Simulation summary

amorphous indium gallium zinc oxide with an atomic ratio of In:Ga:Zn = 1:4:1, O atom (bonded to 1 In and 3 Ga; to 1 In and 2 Ga without the defect; 3.20 Å from the defect) at an O vacancy holding one H (charge +1; as H on metal; the missing O was bonded to 2 Ga; nearest metals Ga at 1.8 Å, Ga at 2.4 Å, Zn at 2.7 Å, Ga at 2.9 Å and Zn at 3.0 Å); LAK on r²SCAN geometries (remark: such values missed their lab check; a learned potential made the glass); quadrupole coupling C_Q of ¹⁷O: -2.52 MHz
amorphous indium gallium zinc oxide with an atomic ratio of In:Ga:Zn = 2:1:3, O atom (bonded to 2 In and 2 Zn; 3.59 Å from the defect) at an O vacancy (charge 0; the missing O was bonded to 3 In and 1 Zn; nearest metals In at 2.2 Å, In at 2.3 Å, Zn at 2.4 Å, Zn at 3.2 Å and Zn at 3.2 Å); LAK on r²SCAN geometries (remark: such values missed their lab check; a learned potential made the glass; it may ionize in a larger cell; includes a lasting rearrangement of the glass; the sign means little, as η is near 1); quadrupole coupling C_Q of ¹⁷O: 3.24 MHz
a-In$_{2}$O$_{3}$, O atom (bonded to 3 In; 2.52 Å from the defect) at an O vacancy with one H 2.1 Å away (charge -1; as H on metal; the missing O was bonded to 3 In; the metals nearest to the vacant site are In at 1.6 Å, In at 1.8 Å, In at 2.1 Å, In at 3.6 Å and In at 3.8 Å); HSE06 on r²SCAN geometries (remark: such values missed their lab check; a learned potential made the glass; it may ionize in a larger cell; metals trap two of the electrons, and in HSE06 such forms are almost never as stable as charge +1); quadrupole coupling C_Q of ¹⁷O: 5.46 MHz
amorphous indium-gallium oxide (3:1 In:Ga), O atom (bonded to 1 In and 2 Ga; 3.00 Å from the defect) at an O vacancy with one H 2.6 Å away (charge -1; as H on metal; the missing O was bonded to 3 In; the metals nearest to the vacant site are In at 1.6 Å, In at 2.2 Å, In at 2.5 Å, In at 2.8 Å and Ga at 3.0 Å); HSE06 on r²SCAN geometries (remark: such values missed their lab check; a learned potential made the glass; it may ionize in a larger cell; metals trap two of the electrons, and in HSE06 such forms are almost never as stable as charge +1); quadrupole coupling C_Q of ¹⁷O: 3.24 MHz
amorphous In-Zn oxide (In:Zn = 1:5), O atom (bonded to 1 In and 3 Zn; 2.53 Å from the defect) at an O vacancy (charge +2; the missing O was bonded to 1 In and 3 Zn; nearest metals Zn at 1.7 Å, Zn at 1.9 Å, Zn at 2.5 Å, In at 2.7 Å and Zn at 3.3 Å); LAK on r²SCAN geometries (remark: such values missed their lab check; a learned potential made the glass; includes a lasting rearrangement of the glass); quadrupole coupling C_Q of ¹⁷O: 3.13 MHz
amorphous indium gallium zinc oxide with an atomic ratio of In:Ga:Zn = 4:1:1, O atom (bonded to 1 In and 2 Zn; 2.92 Å from the defect) at an O vacancy (charge +2; the missing O was bonded to 2 In and 1 Ga; nearest metals In at 2.3 Å, Ga at 2.6 Å, In at 2.8 Å, Zn at 3.0 Å and In at 3.8 Å); LAK on r²SCAN geometries (remark: such values missed their lab check; a learned potential made the glass); quadrupole coupling C_Q of ¹⁷O: 4.54 MHz
amorphous gallium-zinc oxide (5:1 Ga:Zn), O atom (bonded to 3 Ga; 3.02 Å from the defect) at an O vacancy with one H 2.9 Å away (charge -1; as H on metal; the missing O was bonded to 3 Ga; the metals nearest to the vacant site are Ga at 1.6 Å, Ga at 1.6 Å, Ga at 2.1 Å, Ga at 3.4 Å and Ga at 3.4 Å); LAK on r²SCAN geometries (remark: such values missed their lab check; a learned potential made the glass; metals trap two of the electrons); quadrupole coupling C_Q of ¹⁷O: 4.43 MHz
amorphous indium-zinc oxide (5:1 In:Zn), O atom (bonded to 4 In at 2.08 to 2.30 Å), sample 4, generated by quenching, no defect introduced; HSE06 on r²SCAN geometries (remark: such values missed their lab check; a learned potential made the glass); quadrupole coupling C_Q of ¹⁷O: -2.73 MHz
amorphous indium-gallium oxide (1:5 In:Ga), O atom (bonded to 1 In and 2 Ga; 3.64 Å from the defect) at an O vacancy holding two H (charge +2; as one H on metal and a hydroxyl; the missing O was bonded to 3 Ga; nearest metals Ga at 1.8 Å, Ga at 2.1 Å, Ga at 2.1 Å, Ga at 3.1 Å and Ga at 3.6 Å); LAK on r²SCAN geometries (remark: such values missed their lab check; a learned potential made the glass); quadrupole coupling C_Q of ¹⁷O: 5.42 MHz
amorphous indium-zinc oxide (1:2 In:Zn), O atom (bonded to 4 Zn; 3.17 Å from the defect) at interstitial H (charge +1; as a hydroxyl; nearest metals Zn at 2.5 Å, Zn at 2.6 Å, Zn at 2.6 Å, Zn at 2.7 Å and Zn at 2.9 Å); LAK on r²SCAN geometries (remark: such values missed their lab check; a learned potential made the glass); quadrupole coupling C_Q of ¹⁷O: 2.03 MHz
amorphous Ga-Zn oxide (Ga:Zn = 1:1), O atom (bonded to 2 Ga and 2 Zn; 2.67 Å from the defect) at interstitial H (charge -1; as H on metal; nearest metals Zn at 1.6 Å, Zn at 1.8 Å, Ga at 2.8 Å, Zn at 2.9 Å and Zn at 2.9 Å); LAK on r²SCAN geometries (remark: such values missed their lab check; a learned potential made the glass; usually not the lowest form at this charge); quadrupole coupling C_Q of ¹⁷O: 3.08 MHz
amorphous indium-gallium oxide (1:2 In:Ga), O atom (bonded to 1 In and 2 Ga; 3.09 Å from the defect) at an O vacancy (charge 0; the missing O was bonded to 1 In and 2 Ga; nearest metals Ga at 1.7 Å, In at 1.8 Å, Ga at 2.4 Å, Ga at 3.4 Å and Ga at 3.4 Å); LAK on r²SCAN geometries (remark: such values missed their lab check; a learned potential made the glass; it may ionize in a larger cell); quadrupole coupling C_Q of ¹⁷O: -4.03 MHz